First-principles data

compound & symmetry & system & experiment & theory & remark & surface energy σ [J/m²] \\
\hline
Ca$_{2}$AlGeO$_{6}$ & P2$_{1}$/c & (001)-oriented surface & - & r²SCAN+rVV10 & - & 1.05 \\
CaV$_{2}$O$_{6}$ & I4mm & (112)-oriented surface & - & r²SCAN & may be polar & 1.30 \\
Tl2PbBiIn3S8 & C2/m & (100) surface & - & r²SCAN & - & 0.39 \\
TiO$_{2}$ & C2/m & (10$\bar{1}$)-oriented surface & TiO2 (rutile, P42/mnm): mean surface energy 2.2 J/m² (calorimetry) & r²SCAN & - & 0.36 \\
CrTaO4 & P2/c & (110) surface & - & r²SCAN & - & 1.63 \\
ScRhO$_{3}$ & R3c & (01$\bar{1}$2)-oriented surface & - & r²SCAN+rVV10 & may be polar & 1.73 \\
perovskite MnTiO$_{3}$ & - & (100)-oriented surface & - & r²SCAN+U & - & 1.27 \\
Sr$_{3}$TiV$_{2}$O$_{9}$ & P$\bar{3}$m1 & (01$\bar{1}$1)-oriented surface & - & r²SCAN & - & 1.24 \\